Computed values

1. F4 H1 K1 O1 Te1(001) surface (P2<sub>1</sub>), top layer F, then TeF: DFT-r2SCAN surface energy 0.11 J/m2
2. LaP2 (Cc), (010) surface, ending in P over La: DFT-r2SCAN surface energy 0.99 J/m2
3. Mg1 Pt2 Zr1(100) surface (Fm-3m), top layer half a layer of Pt, then MgZr: DFT-r2SCAN surface energy 1.85 J/m2
4. pseudo-scheelite CsReO<sub>4</sub>(101) surface, top layer O, then O, Re, O, ReO<sub>2</sub>, 2 O and Cs: DFT-r2SCAN surface energy 0.22 J/m2
5. Ag2 Cd1 Se2 Sn1 Te2(010) surface (Fmm2), top layer half a layer of Ag<sub>2</sub>Te<sub>2</sub>, then CdSnSe<sub>2</sub>: r2SCAN+rVV10 surface energy 0.51 J/m2
6. C5 Hf4 Ta1(10-11) surface (R-3m), top layer half a layer of C, then Hf, C, Hf, C and Ta: DFT-r2SCAN surface energy 3.61 J/m2
7. In1 Sc1 Te3(010) surface (Cmc2<sub>1</sub>), top layer Te, then Te and In: r2SCAN+rVV10 surface energy 0.14 J/m2
8. Ag1 Bi1 P2 S6(01-1) surface (P-1), top layer S, then S and 2 S: r2SCAN+rVV10 surface energy 0.20 J/m2
9. Ag1 Al1 S4 Zn2(101) surface (I-42m), top layer half a layer of Ag, then S: DFT-r2SCAN surface energy 0.57 J/m2
10. Ge1 O1 Sc1(100) surface (P4/nmm), top layer half a layer of Ge1 O1 Sc1, then Ge1 O1 Sc1: DFT-r2SCAN surface energy 1.06 J/m2
11. KOH·4H<sub>2</sub>O(11-1) surface (P2<sub>1</sub>/c), top layer O, then KH<sub>3</sub>: r2SCAN+rVV10 surface energy 0.29 J/m2
12. alpha-HgI2 (P42/nmc), (001) surface, ending in I over Hg: r2SCAN+rVV10 surface energy 0.12 J/m2